DFT results

r²SCAN predicts that a neutral vacant Au site (Va_Au) in Hf2Au (I4/mmm, no. 139) ((001)-oriented, in-plane biaxial strain of -0.75%, supercell size 27 atoms) has a density of states within about 0.4 eV of the Fermi level of 0.479 states/eV per atom.